Calculated properties

Compound; Symmetry; Case; Theory; Remark; Result
rutile titanium(IV) oxide; -; vanadium at the titanium position, charge -1, spin 1, about D2h symmetry, nucleus: O with 2 Ti at 1.91 to 1.93 Å and 1 V at 2.00 Å, 2.0 Å from the atom with the most spin, mean of 2 alike; DFT-HSE06; -; "¹⁷O Fermi contact term 3.10 MHz; ¹⁷O anisotropic hfi parameter (A∥ − a)/2 1.02 MHz; ¹⁷O nuclear quadrupole coupling e²Qq/h -1.53 MHz; EFG asymmetry parameter η 0.71; net unpaired spin inside the atomic Voronoi polyhedron 0.005 electrons; s-orbital spin population in the atom's PAW sphere -0.001 electrons"
vanadium trialuminide; I4/mmm; D0₂₂, [110] uniaxial-stress tension (transverse and shear stresses zero); DFT-r2SCAN; -; "[001] lateral strain at a longitudinal tensile strain of 1% -0.2 %; [001] lateral strain at a longitudinal tensile strain of 2.5% -0.4 %; [001] lateral strain at a longitudinal tensile strain of 5% -0.9 %; [001] lateral strain at a longitudinal tensile strain of 7.5% -1.3 %; [001] lateral strain at a longitudinal tensile strain of 10% -1.8 %; [001] lateral strain at a longitudinal tensile strain of 12.5% -2.3 %"
F-modified a-InGaZnO4 (O → 2 F, 7.7 per nm²), initially bare; -; recoil ejection of In from the surface, outward normal kick, In site with 2 In-O and 4 In-F bonds to the surface, 1.78 Å down from the uppermost atom, 1.16 nm² surface cell at 0 K; r2SCAN molecular dynamics; "not checked against measurements; may be off, as the trajectory didn't conserve energy well; it passes close to another atom; a learned potential made the glass; from the kinematics of one elastic head-on hit from behind, so not a sputtering threshold"; "He ion energy required to give the threshold recoil in a head-on elastic collision 65.2 eV; Ne ion energy required to give the threshold recoil in a head-on elastic collision 16.7 eV; Ar ion energy required to give the threshold recoil in a head-on elastic collision 11.1 eV; Kr ion energy required to give the threshold recoil in a head-on elastic collision 8.71 eV; Xe ion energy required to give the threshold recoil in a head-on elastic collision 8.53 eV; knock-on threshold (incident electron energy) 335 keV"
clean strained Si(001)-(2×1), ε∥ = −3.0%; -; neutral Te atom on Si's site, in-plane supercell area 2.22 nm²; r2SCAN+rVV10; includes a rearrangement of the surface; "mean bond distance from Te in the top atomic layer to neighbouring host atoms 2.64 Å; mean tellurium–host bond length in the third atomic layer under a dimer row 2.58 Å; mean bond length of Te to its host neighbors in the fourth layer below a dimer row 2.76 Å"
amorphous In-Ga-Zn-O (In:Ga:Zn = 2:3:1); -; "O atom (bonded to 2 In, 1 Ga and 1 Zn; to 1 In, 1 Ga and 1 Zn without the defect; 3.40 Å from the defect) at an O vacancy with one H 2.9 Å away (charge -1; as H on metal; the missing O was bonded to 2 In and 2 Ga; the metals nearest to the vacant site are Zn at 0.9 Å, In at 2.2 Å, In at 2.4 Å, Ga at 2.6 Å and Zn at 3.4 Å)"; DFT-r2SCAN; "not checked against measurements; a learned potential made the glass; metals trap two of the electrons, and in HSE06 such forms are almost never as stable as charge +1; without the cell's charged background, about 0.2 eV higher per unit of positive charge; with the core hole its sign may differ"; "initial-state contribution to the O 1s binding energy shift from the average over O atoms in the defect-free film -0.07 eV; O 1s binding energy shift in the initial-state approximation, relative to the same atom without the defect 0.00 eV"
zinc-blende ZnS(110), with one H2S for each top Zn, a third of them split into SH and H; -; etch step *Zn + *SH + HCl(g) + H2O(g) → *Zn-Cl + H2O(g) + H2S(g) (HCl turning SH into H2S, with H2O as the proton's relay), 1.22 nm² cell; ωB97M-V//r2SCAN+rVV10; "not checked against measurements; the reference surface relaxed to a lower form"; "Ea from the adsorbed state 0.50 eV; apparent activation barrier relative to the separated reactants -0.30 eV; ETS − E_intermediate for the reverse step 0.20 eV"
clean Mo(110); -; "surface Mo atom (bonded to 10 Mo, and to Si and I of the adsorbate; 0.1 Å above the adsorbate-free surface's top heavy atom; one of 3 alike) beside reacted SiI4 (split into Si (on Mo) and 4 × I (on Mo)), surface coverage 0.89 nm⁻²"; RPBE ΔSCF on r2SCAN+rVV10 geometries; "its lab check passed, but had no case like this; other products may be lower"; "EB(Mo 3d5/2) (EF = 0, calibrated to one experimental line) 227.75 eV; ΔBE(Mo 3d5/2) vs. the substrate peak -0.15 eV"
isolated-molecule (gas-phase) reaction V(N(CH3)2)4 + HCOOH → V(N(CH3)2)3(HCOO) + HN(CH3)2; -; -; ωB97X-D3(BJ); -; "r(V–N) of the reacting bond in the first reactant 1.85 Å; BO_Mayer(V–N) of the reacting bond in reactant 1 0.95; q(V) (Hirshfeld, reactant 1) 0.43 e; length of the reacting H–O bond in the second reactant 0.97 Å; Mayer bond order of the reacting H-O bond in the second reactant 0.95"
surface obtained by adding 6.8 HCl units per nm² to clean Si(100) with p(2×2) dimer buckling; -; recoil ejection of Si2HCl3 from the surface, Si2HCl3 with 2 Si-Si bonds to the surface given 23.22 eV of translational energy straight out along the normal, its Si starting 3.16 Å under the highest atom, single run in a 1.18 nm² cell at 0 K; r2SCAN molecular dynamics; -; "mag. moment on the Si2HCl3 (atomic spheres, 75.73 fs) 0.00 Bohr magnetons; mag. moment on the Si2HCl3 (atomic spheres, 87.21 fs) 0.00 Bohr magnetons; mag. moment on the Si2HCl3 (atomic spheres, 101.1 fs) 0.00 Bohr magnetons"
ruthenia; P4_2/mnm; V_Ru–P complex, P coordinated by 6 O, vacancy formation energy included, P from PH3 releasing H2, removed Ru referenced to elemental Ru; r2SCAN+rVV10 on rescaled r2SCAN geometries; "not checked against measurements; run without spin, though r2SCAN would give the crystal moments"; "E_sol (no ZPE) -2.12 eV; ΔE_sol (with r2SCAN ZPE correction) -2.28 eV"
amorphous In-Zn oxide (In:Zn = 1:2); -; O atom (neighbours Zn at 1.95 Å (which has 4 O), Zn at 2.03 Å (4 O), In at 2.06 Å (6 O), Zn at 2.26 Å (5 O)), defect-free, quenched sample 7, 1 eV broadening, energy scale calibrated to ZnO's measured peak; LAK with a full core hole on r2SCAN geometries; "such values missed their lab check; a learned potential made the glass"; "O K-edge absorption threshold (taken at a cross-section of 0.25 Mb) 531.24 eV; center of mass of the O K-edge XAS spectrum between 528 and 548 eV 538.65 eV; 1st peak energy in O K-XANES (of 2 peaks) 532.9 eV; O K-edge XAS peak position (peak 2 of 2) 541.9 eV"
gaseous TiPh(OMe)3; -; name: trimethoxo(phenyl)titanium; binary-encounter-Bethe (BEB) theory on Hartree-Fock orbitals with an ωB97M-V threshold; not checked against measurements; "σ_ion (total, electron impact, 10 eV) 0.633 Å²; σ_ion (total, electron impact, 12 eV) 1.56 Å²; σ_ion (total, electron impact, 15 eV) 4.08 Å²; σ_ion (total, electron impact, 20 eV) 9.52 Å²; σ_ion (total, electron impact, 30 eV) 18.4 Å²; σ_ion (total, electron impact, 50 eV) 26.2 Å²"